{"compound": "H2O adsorbed on Mo(110) precovered with 8.9 Cl per nm²", "system": "1.12 nm² cell", "method": "RPBE//rev-vdW-DF2", "remark": "the same calculation in rev-vdW-DF2 missed its lab check on clean surfaces; it binds differently on the clean surface", "change in E_ads with respect to the pristine surface (positive = less strongly bound) [eV]": 0.37}
{"compound": "COOH* on Ru(101̄5) at an EtCp precoverage of 1.8 nm⁻²", "system": "1.69 nm² surface supercell", "method": "r2SCAN+rVV10//rev-vdW-DF2", "remark": "the same calculation in rev-vdW-DF2 missed its lab check on clean surfaces; the clean surface's cell may differ in width", "change in E_ads with respect to the pristine surface (positive = less strongly bound) [eV]": -0.11}